Task: estimate the HSE06 result for the sodium manganese aluminum oxide NaMn3AlO8 (space group P21) (remark: the magnetic order is undecided).
Answer: total magnetic moment per atom 0.0 Bohr magnetons per atom

Q: What does r2SCAN give for RbN2 (space group Immm)?
A: The total magnetic moment per atom is 0.0 Bohr magnetons per atom.

Task: estimate the r²SCAN+rVV10 result for YAuF6 (space group C2/m).
Answer: total magnetic moment per atom 0.0 Bohr magnetons per atom

Q: What does r²SCAN+U+rVV10 give for CuFeGaRhO5 (space group P3m1)?
A: The total magnetic moment per atom is 0.0 Bohr magnetons per atom.

Task: estimate the r²SCAN+rVV10 result for SnGeO (space group R-3m).
Answer: total magnetic moment per atom 0.0 Bohr magnetons per atom

Q: What does HSE06 give for the yttrium osmium oxide YOsO4 (space group Pc)?
A: The total magnetic moment per atom is 0.0 Bohr magnetons per atom.

Task: estimate the r²SCAN+rVV10 result for the magnesium tin sulfide Mg2SnS4 (space group I-42d).
Answer: total magnetic moment per atom 0.0 Bohr magnetons per atom

Task: estimate the r2SCAN result for the barium titanium niobium oxide Ba4TiNb3O12 (space group Im-3m).
Answer: total magnetic moment per atom 0.0 Bohr magnetons per atom

Task: estimate the r²SCAN+rVV10 result for the yttrium aluminum selenide YAl3Se6 (space group P21/c).
Answer: total magnetic moment per atom 0.0 Bohr magnetons per atom

Task: estimate the r2SCAN result for the lithium lutetium tantalum oxide LiLu2TaO6 (space group Pmn21).
Answer: total magnetic moment per atom 0.0 Bohr magnetons per atom

Q: What does r²SCAN+rVV10 give for the manganese zirconium nitride MnZr3N5 (space group P2/m)?
A: The total magnetic moment per atom is 0.0 Bohr magnetons per atom.

Q: What does r2SCAN give for the zinc beryllium oxide Zn3Be2O5 (space group C2)?
A: The total magnetic moment per atom is 0.0 Bohr magnetons per atom.

Q: What does r²SCAN+rVV10 give for Ni2Sb2Te5 (space group P-6m2)?
A: The total magnetic moment per atom is 0.0 Bohr magnetons per atom.

Task: estimate the r2SCAN result for the strontium cobalt phosphide Sr5CoP4 (space group P-1) (remark: the magnetic order is undecided).
Answer: total magnetic moment per atom 0.1 Bohr magnetons per atom

Q: What does r2SCAN give for Nb6Mn6ZnGaSi4 (space group C2/m)?
A: The total magnetic moment per atom is 0.0 Bohr magnetons per atom.

Task: estimate the r²SCAN+rVV10 result for SbB2O3F3 (space group Cm).
Answer: total magnetic moment per atom 0.0 Bohr magnetons per atom

Q: What does HSE06 give for PdTiO4 (space group Cmmm)?
A: The total magnetic moment per atom is 0.0 Bohr magnetons per atom.

Q: What does r2SCAN give for antifluorite Ir2P?
A: The total magnetic moment per atom is 0.0 Bohr magnetons per atom.

Task: estimate the r²SCAN+rVV10 result for Ni2SiTe4 (space group P-3m1).
Answer: total magnetic moment per atom 0.0 Bohr magnetons per atom

Q: What does r²SCAN+rVV10 give for Bi2SiTe5 (space group P-1)?
A: The total magnetic moment per atom is 0.0 Bohr magnetons per atom.

Q: What does r2SCAN give for the lanthanum rhodium carbide La2Rh3C2 (space group Cmmm)?
A: The total magnetic moment per atom is 0.0 Bohr magnetons per atom.

Q: What does r²SCAN+U give for the strontium manganese tungsten oxide SrMnWO6 (space group P21/c) (remark: the magnetic order is undecided)?
A: The total magnetic moment per atom is 0.3 Bohr magnetons per atom.

Q: What does r2SCAN give for SrSc2SiO6 (space group P21/c)?
A: The total magnetic moment per atom is 0.0 Bohr magnetons per atom.

Q: What does r2SCAN give for the zinc beryllium tungsten nitride ZnBe3WN4 (space group R3m)?
A: The total magnetic moment per atom is 0.0 Bohr magnetons per atom.